DFT results

Ho2Ir3Ga9 (space group Cmcm), (010) surface / r²SCAN / electron work function: 3.8 eV
Mg₄HfN₄ (space group No. 2) / r²SCAN / formation energy from the elements: -1.1 eV atom⁻¹